{"formula": "La2Zr2O5Te2", "sg": "I4/mmm", "case": "neutral antisite La on the Zr sublattice, 33-atom supercell, referenced to the pure elements", "xc": "HSE06", "remark": "doubtful: it includes the strain energy of another functional's geometry", "formation energy [eV]": 0.81}
{"formula": "ordered SnS1.2Se0.8", "sg": "P-3m1", "case": "neutral S vacancy (site 2 of 3), 45-atom supercell, referenced to the pure elements", "xc": "r²SCAN-L", "remark": "doubtful: it includes the strain energy of another functional's geometry", "formation energy [eV]": 1.51}
{"formula": "TaSiC2", "sg": "R3m", "case": "neutral C vacancy (site 6 of 8), 48-atom supercell, referenced to the pure elements", "xc": "r2SCAN", "formation energy [eV]": 0.86}
{"formula": "Sc4PtAu3", "sg": "Pmmm", "case": "neutral antisite Au on the Sc sublattice (next to 8 Au), 32-atom supercell, referenced to the pure elements", "xc": "PBEsol", "formation energy [eV]": 0.43}
{"formula": "Ti3AuC", "sg": "Pm-3m", "case": "neutral Au interstitial, 40-atom cell, from the pure elements", "xc": "PET-OMAD-S (machine-learned potential)", "formation energy [eV]": 3.21}
{"formula": "Sc2FePt", "sg": "Fm-3m", "case": "neutral Fe vacancy, 32-atom supercell, referenced to the pure elements", "xc": "PBEsol", "formation energy [eV]": 0.10}
{"formula": "Au4Ag3Al", "sg": "P4/mmm", "case": "neutral antisite Ag on the Au sublattice (13-fold site), 32-atom supercell, referenced to the pure elements", "xc": "AM05", "remark": "doubtful: it includes the strain energy of another functional's geometry", "formation energy [eV]": 0.29}
{"formula": "FeCo7", "sg": "Fm-3m", "case": "neutral antisite Fe on the Co sublattice (next to 12 Co), iron-rich, 32 atoms/cell", "xc": "PET-OMat-S (machine-learned potential)", "formation energy [eV]": -0.02}
{"formula": "Pb8S4Se3Te", "sg": "P-1", "case": "neutral S vacancy (site 2 of 2), 32-atom cell, from the pure elements", "xc": "HSE06", "remark": "doubtful: it includes the strain energy of another functional's geometry", "formation energy [eV]": 2.23}
{"formula": "Ca6LaTe8", "sg": "I4/mmm", "case": "neutral Te self-interstitial, 30-atom supercell, referenced to the pure elements", "xc": "HSE06", "remark": "doubtful: it includes the strain energy of another functional's geometry", "formation energy [eV]": 0.33}
{"formula": "Cr5S8", "sg": "C2/m", "case": "neutral N in an interstitial position, chromium-rich, 26 atoms/cell", "xc": "vdW-DF-C09", "remark": "not the ground state; doubtful: it includes the strain energy of another functional's geometry", "formation energy [eV]": 1.52}
{"formula": "Y2HfP3", "sg": "P-3m1", "case": "neutral Y vacancy, 24-atom supercell, referenced to the pure elements", "xc": "r²SCAN+SOC", "remark": "doubtful: it includes the strain energy of another functional's geometry", "formation energy [eV]": 5.33}